Computed values

intermetallic LaCe2Ir9 (#160)
functional: DFT (r2SCAN)
E_mix (ref. LaIr3 and CeIr3, both R-3m): 7.175 meV atom⁻¹